Computed values

low-density a-InGaZnO4 (ρ = 5.24 g/cm³), Ga atom (with a share of the trapped electrons; neighbours O at 1.87, 1.91 and 1.96 Å; nearest metal Zn at 2.45 Å; 3.39 Å from the defect) at an O vacancy (charge 0; the missing O was bonded to 2 In and 1 Ga; nearest metals In at 2.4 Å, In at 2.5 Å, Ga at 3.1 Å, Ga at 3.4 Å and In at 3.5 Å)
functional: LAK ΔSCF on r2SCAN geometries
remark: not checked against measurements; a learned potential made the glass
EB(Ga 2p) − ⟨EB(Ga 2p, defect-free film)⟩: -0.69 eV

bare W(110), reaction Ru(EtCp)(dmpd) → C14H19Ru* + H* (by C-H scission; Ru(EtCp)(dmpd) = (2,4-dimethylpentadienyl)(ethylcyclopentadienyl)ruthenium), 1.13 nm² cell
functional: rev-vdW-DF2//r2SCAN+rVV10
remark: not checked against measurements
reaction energy to the adsorbed products, relative to the separated reactants: -5.87 eV

amorphous SiO2 with 4.1 OH per nm², reaction O-H* + Si2Cl6 → O-Si(SiCl3)Cl2* + HCl, 1.45 nm² cell, gas at 10 Pa
functional: transition-state theory on optB88-vdW//r2SCAN+rVV10
remark: r2SCAN+rVV10 missed its lab check on sticking probabilities; one patch of a glass that a learned potential made; the saddle may be that of another motion; the slab has a lower form
activation energy of the reaction from the adsorbed state, from the local Arrhenius slope at 250 °C: 0.87 eV
log10 of the forward rate constant from the adsorbed state (s⁻¹) at 250 °C: 3.0
log10(k_rev/s⁻¹) at 250 °C: 0.6
log10 of the reactive sticking probability at 250 °C: -5.2

single Nb atom on freestanding 1H-WSe2 monolayer with one Se vacancy in the top Se layer
functional: rev-vdW-DF2 on r2SCAN+rVV10 geometries
remark: the same calculation in r2SCAN+rVV10 missed its lab check; the top is a crossing of two electronic states
transition-state energy relative to the isolated atom, for passage through the sheet: -1.76 eV
saddle-point energy for permeation through the sheet, relative to an adatom on the pristine sheet: 0.22 eV

OZn [P63mc, no. 186], substitutional Mg solute on the Zn site at the (0001) deformation fault (I2), defect charge of 0
functional: PBEsol on r2SCAN geometries
remark: not checked against measurements
segregation energy at the site closest to the fault plane (negative = bound): 0.022 eV
E_seg at the most stable site near the fault, negative for binding: 0.001 eV

H-covered Si(001)-2×1 with unrebonded SB steps, reaction GeH4(g) + H* → GeH3* + H2(g) (exchange with a surface group; the molecule's Ge atom gives one of its own H atoms to the leaving group, and takes the surface's) at a surface Si atom at a step's edge, lateral cell area of 4.73 nm²
functional: HSE06-D3(BJ)//r2SCAN+rVV10
remark: not checked against measurements; the saddle covers only part of the step
activation energy with respect to the adsorbed reactant: 2.15 eV
ETS relative to separated reactants: 1.85 eV
reverse reaction barrier relative to the adsorbed product state: 2.18 eV
overall activation energy, largest rise from any state to a later one, with desorption included: 2.15 eV

Na + Tc system (two neutral atoms in free space), for the lowest-energy unrestricted determinant found
functional: scalar-relativistic r2SCAN
expectation value of the S² operator with the atoms 0.5 Å apart: 2.35
expectation value of the S² operator with the atoms 0.6 Å apart: 2.28
expectation value of the S² operator with the atoms 0.7 Å apart: 2.22
expectation value of the S² operator with the atoms 0.8 Å apart: 2.04
expectation value of the S² operator with the atoms 0.9 Å apart: 2.07
expectation value of the S² operator with the atoms 1 Å apart: 2.04

bare ruthenium(0001), H2O adsorbed on a full inhibitor layer of hexamethyldisilazane (bound by SiMe3(NHSiMe3) → Si2C6H18N* + ½ H2; 1.9 per nm²), 1.57 nm² slab cell, gas phase at 10 Pa
functional: transition-state theory on rev-vdW-DF2//r2SCAN+rVV10
remark: r2SCAN+rVV10 missed its lab check on layers' densities and losses
log₁₀ of the equilibrium fractional surface coverage of the undissociated molecule at 250 °C, reactions excluded: -8.5

atomic F adsorbed on fluorinated anatase TiO2(101), with 5.2 terminal F and 5.2 bridging F per nm², adsorbate surface density 0.86 × 10¹⁸ m⁻²
functional: r2SCAN+rVV10
adsorbate net charge from Bader analysis: -0.57 e
E_vac(after adsorption) − E_vac(before adsorption): 0.00 eV
absolute Hirshfeld spin moment of the adsorbate: 0.23 Bohr magnetons

one Cs atom on free-standing graphene with a trivacancy
functional: HSE06+rVV10 on r2SCAN+rVV10 geometries
remark: the same calculation in r2SCAN+rVV10 missed its lab check
Eb at the lowest-energy site, relative to the free atom (positive = bound): 3.04 eV
transition-state energy relative to the isolated atom, for passage through the sheet: 3.03 eV
most favorable site energy, adatom on the perfect sheet as reference: -1.39 eV
saddle-point energy for permeation through the sheet, relative to an adatom on the pristine sheet: 4.69 eV

monoclinic HfO2 [P21/c, no. 14], O–O complex (O_i–O_i), charge +1, at a 3-fold site of O, C1 symmetry, atom: the defect's O with the longer distance to its nearest O, with 1 O and 3 Hf as neighbours
functional: r2SCAN
largest wavenumber from the one-atom partial Hessian (rest of the lattice frozen): 687 cm-1
Einstein-oscillator wavenumber ν̃_E for one atom vibrating along its second-stiffest axis in an otherwise rigid lattice: 457 cm-1
single-atom vibrational frequency in the softest direction with all other atoms frozen: 287 cm-1

zincblende Ga0.75Sc0.25N with 4.17% Lu cation substitution, fully relaxed, single Ga34Sc12Lu2N48 SQS
functional: r2SCAN
remark: not checked against measurements
ΔE relative to wurtzite: 61.5 meV per formula unit

the reaction Rh(CO)4* → Rh(CO)3* + CO* on Rh(111)
functional: r2SCAN+rVV10//rev-vdW-DF2
remark: the same calculation in rev-vdW-DF2 missed its lab check; a ligand is bound by another atom than usual; no saddle, as the path falls straight to the products; the slab's lower magnetic state isn't used
Ea along the proposed path (from the adsorbed reactant): 0.03 eV

Ga_Ni in NiSi(111) (Ni/Si-terminated, site depth 1.7 Å), indexed with b < a < c
functional: rev-vdW-DF2
remark: metastable, as the impurity lies lower away from the site
height of Ga relative to the top atomic plane of the clean surface: -1.45 Å
Ga offset from the lattice site: 0.31 Å
shortest Ga–Si distance: 2.44 Å
shortest Ga–Ni distance: 2.51 Å
Bader net atomic charge Q(Ga): 0.14 e
largest shift in a host atom's position: 0.51 Å

wurtzite AlN with Zn on 8.33% of the cation sites and Zr on 8.33% of the cation sites, (0001) film at +2% biaxial strain, one quasi-random Al40Zn4Zr4N48 cell, single domain
functional: PBEsol
remark: not checked against measurements
elastic stiffness C11: 309 GPa
elastic stiffness C12: 117 GPa
elastic stiffness C13: 112 GPa
elastic stiffness C33: 243 GPa
elastic stiffness C44: 104 GPa

vacancy at a Ge site in free-standing monolayer puckered GeS
functional: rev-vdW-DF2
remark: one charge is never the lowest in HSE06 (negative U); such values missed their lab check
acceptor ionization energy (0/-1): 0.98 eV
(0/-1) charge transition level below the CBM: 0.67 eV
(0/-1) charge transition level relative to the vacuum level: -4.17 eV
(-1/-2) charge transition level above the VBM: 1.29 eV
(-1/-2) charge transition level below the CBM: 0.36 eV
(-1/-2) charge transition level relative to the vacuum level: -3.86 eV

periodic (111) heterostructure of alternating SrTiO3 and CaHfO3 perovskite layers, 1 and 1 cation planes in turn, stress-free, space group Pc, pseudocubic axes a ≤ b ≤ c, single domain at 0 K and fixed strain
functional: LDA
remark: the same calculation in r2SCAN+rVV10 missed its lab check; the cell is polar, so this may be a frozen ferroelectric's response; omits the quantum motion that keeps real SrTiO3 non-polar
lowest principal static dielectric constant: 41.5
median eigenvalue of the static permittivity tensor εs: 45.4
highest principal value of the static permittivity tensor: 48.6

NiAl [Pm-3m], Cl trapped at a vacancy of Ni, Cl next to 8 Al and 6 Ni
functional: r2SCAN
d_min(Cl-Al): 2.58 Å
d_min(Cl-Ni): 2.97 Å
off-centre distance of chlorine from the closest ideal nickel site (vacated): 0.00 Å

gaseous CHI3, name: triiodomethane
functional: ωB97M-V//ωB97X-D3(BJ)
remark: not checked against measurements
adiabatic ionisation potential (AIP) for forming the rearranged cation: 9.08 eV
vertical electron affinity (VEA): 0.83 eV
adiabatic electron affinity (AEA): 1.49 eV
VDE (anion): 2.53 eV

C in place of Si at the CoSi(001) (B20) / TiN(111) (Ti-terminated) coincidence interface, solute in place of Si, 0.5 Å away from the interface plane, areal density one solute per 1.15 nm², 6:15 cell matching, rotation angle 0°, TiN in-plane strains of 1.5% and -2.4%
functional: r2SCAN
remark: not checked against measurements; an idealized interface, with no sites tried inside the TiN; may not be fully relaxed; the host has moments that may be an artifact; the interface was relaxed in a higher electronic state; the solute relaxes over 1 Å off that site
segregation energy relative to a substitutional site in bulk CoSi (negative = favorable segregation): -2.06 eV

surface step SiH3F(ads) → SiH3(ads) + F(ads) on CsCl-structured RuSi(110) with mixed Ru/Si termination
functional: RPBE//rev-vdW-DF2
remark: not checked against measurements
reaction energy with each species adsorbed separately: 0.56 eV

amorphous Ga2O3, O atom (bonded to 3 Ga at 1.82 to 1.85 Å), melt-quench model no. 3, without defects
functional: r2SCAN
remark: such values missed their lab check; a learned potential made the glass
¹⁷O QCC (C_Q): 5.51 MHz
electric field gradient asymmetry parameter: 0.27

substitutional N_O defect at the (010) 180° domain wall of Pca2_1 Hf0.5Zr0.5O2, charge state -1, 4-fold O site, defect position (0.25, 0.25, 0.25) in the cell of the nonpolar parent phase, alternating cation layers along c, tetragonal pattern and polar-layer registry preserved, 1 defect/53 Å² of wall
functional: HSE06 on r2SCAN+rVV10 geometries
remark: not checked against measurements; uncorrected for its images' field, which can attract the wall
domain-wall binding energy of the defect (positive = bound): 0.004 eV
energy difference between the two domains (absolute value): 0.009 eV

TaC [Fm-3m], randomly placed N atoms on C sites, 12.0 per 100 lattice sites, or 24% of the C sites, atoms at rest, averaged over directions
functional: LDA + Kubo-Greenwood on PBEsol geometries
remark: not checked against measurements
ρ0: 19.8 micro-ohm cm
residual resistivity per unit defect concentration: 1.6 μΩ cm per % of sites

gas-phase DEA reaction ZrOCl2 + e⁻ → ZrOCl⁻ + Cl
functional: PBE0-D3(BJ)//ωB97X-D3(BJ)
remark: not checked against measurements
thermochemical threshold at 0 K: 3.52 eV

gas-phase insertion pathway from YCl3 + SiH2 to Y(SiH2Cl)Cl2
functional: ωB97X-D3(BJ)
remark: the bond is only partly broken in the product
q(Y) (Hirshfeld, product): 0.67 e
q(Si) (Hirshfeld, product): 0.13 e

B2Zr [P6/mmm, no. 191], vacancy-assisted W migration, replacing zirconium, with a zirconium-site vacancy as its partner
functional: r2SCAN
remark: this method missed its lab check; may not be converged with the cell's size
Ea for diffusion at constant cv: 6.02 eV

otherwise H-covered Ge(001)-2×1, reaction Ge2H6(g) → GeH3* + GeH3* (dissociative adsorption) at the two atoms of one dimer (bare Ge and bare Ge), 2.56 nm² cell
functional: rev-vdW-DF2//r2SCAN+rVV10
remark: not checked against measurements
precursor-state adsorption energy before reaction (negative = bound): -0.49 eV
reaction energy ΔE, separated reactants → product, at the most favorable site found: -1.76 eV

hydrogenated amorphous silicon carbide (SiC:H) with 42% H (modelled as Si40C44H60), one CO molecule
functional: PBE0-D3(BJ) on r2SCAN+rVV10 geometries
remark: not checked against measurements; the glass is a bond-switching model; for the intact gas, which may also react with the glass; in some cells a lower path may be missing
permeation energy barrier ΔE_perm (top of the easiest pathway through the glass, with the free gas as zero), median value for 5 cells: 1.65 eV
median diffusion barrier over 5 cells (highest point on the lowest-barrier path through the glass, relative to the lowest-energy site): 1.52 eV

paired tungsten and sulfur vacancies on adjacent sites in freestanding monolayer 2H-WS2
functional: r2SCAN+rVV10
remark: not checked against measurements
neutral formation energy E_form (μ_W from bcc W, μ_S from α-S): 7.84 eV
E_form of the neutral defect, W-rich: 6.57 eV
E_form of the neutral defect, S-rich: 5.29 eV

a free-standing (110) film of 8 cation layers cut from monoclinic (P21/c) ZrO2, 1×2 cell, bare
functional: r2SCAN+rVV10
remark: not checked against measurements; the k-mesh can miss a band edge
χ (bulk CBM, two-surface average): 1.94 eV

B-O5Ta2, interstitial Ti
functional: DD-RSH-CAM
remark: a lower state may be missing; less sure for a partly filled d or f shell; this method missed its lab check
(+4/+3) charge transition level above the VBM: 3.83 eV
(+4/+3) charge transition level below the CBM: 1.82 eV